{"formula": "AlIn5Ga6O18", "sg": "P1", "xc": "LDA", "remark": "doubtful: it includes the strain energy of another functional's geometry", "energy of mixing from InGaO3 and AlGaO3 in the P61 structure [meV/atom]": 8.711}